compound, theory, remark, "Ta–N distance in the transition state, breaking bond [Å]", magnitude of the TS imaginary frequency with the slab atoms held fixed [cm-1], net Bader charge on the adsorbate in the activated complex [e], ZPE correction to the forward barrier [eV]
Ta(NH3)F4* dissociation into TaF4* + NH3* on the nitrogen-terminated (10-11) surface of ε-TaN, rev-vdW-DF2, "the barrier may be too low, as DFT didn't follow the whole path", 2.74, 59, -0.47, -0.02